DFT results

Compound	Space group	Case	Functional	Remark	E$_{surf}$ [J/m²]
w-AlN (11$\bar{2}$0)	-	4.7 Å thick	PET-OMAD-S (machine-learned potential)	-	2.43
CuPt-ordered GaInSb$_2$ (11$\bar{2}$0)	R3m	4.5 Å thick	PBEsol	-	0.40
FeLiO$_2$ (001)	I4$_1$/amd	6.1 Å thick	rigid-ion Morse (force field)	-	2.21
O$_5$Ta$_2$ (010)	Cmmm	19.7 Å thick	MACE-MPA-0 (machine-learned potential)	-	0.69
In$_3$Ni$_2$ (10$\bar{1}$0)	P$\bar{3}$m1	3.8 Å thick	MACE-MPA-0 (machine-learned potential)	-	1.06
MgO$_2$Zn (010)	Cmmm	7.8 Å thick	r²SCAN	-	3.52
AlO$_3$Y (11$\bar{2}$0)	P3m1	5.0 Å thick	PBE	doubtful: it includes the strain energy of another functional's geometry	0.22
Sc5InN6	Cmmm	(010) surface, 13.7 Å film	PBE	-	1.14
E-phase NiSiTi (100)	-	9.2 Å thick	PET-OMat-S (machine-learned potential)	-	2.50
CaAl2Si2-type As$_2$BaCd$_2$ (10$\bar{1}$1)	-	3.5 Å thick	PBE	-	0.39
CoNiSi4	P4/mmm	(101) surface, 6.2 Å film	revPBE	doubtful: it includes the strain energy of another functional's geometry	1.22
Hf$_2$LuZr (11$\bar{2}$0)	P$\bar{6}$m2	4.8 Å thick	PBEsol	-	1.72
SnGe2O6	C2/c	(001) surface, 8.0 Å film	PBE+D3(BJ)	doubtful: it includes the strain energy of another functional's geometry	1.52
Al$_3$Ir (010)	C2/m	5.8 Å thick	LDA	doubtful: it includes the strain energy of another functional's geometry	1.87
AlH$_4$Li (110)	P$\bar{4}$3m	8.5 Å thick	PBEsol	-	0.23
Ta2NbGe6	C222	(001) surface, 6.8 Å film	r²SCAN	doubtful: it includes the strain energy of another functional's geometry	1.97